Simulation summary

| Formula | Case | Theory | Result |
|---|---|---|---|
| gaseous CoH(NHSi(OSiH3)3)Cp(CO) | - | ωB97X-D3(BJ) | dipole moment μ 4.12 D |
| α-cristobalite SiO₂(101) with 4.9 single Si-OH groups per nm² | reaction O-Zr(NMe2)3* → O-Zr(NMe2)(NMeCH2)* + HNMe2 (hydrogen transfer between ligands; following O-H* + Zr(NMe2)4 → O-Zr(NMe2)3* + HNMe2; the grafted Zr is bonded to one O and one OH of the surface), 1.63 nm² surface cell | r²SCAN+rVV10 | change in activation barrier due to zero-point energy -0.12 eV |